HSE06 predicts that a random substitutional alloy of BaMo0.5W0.5O4 in I41/a has a calculated bandgap energy of 5.68 eV.

HSE06 predicts that Al_Sn in 2H-tin disulfide in P-3m1 has an E(+/-) - E_VBM of 0.68 eV and an E_CBM - E(+/-) of 1.64 eV.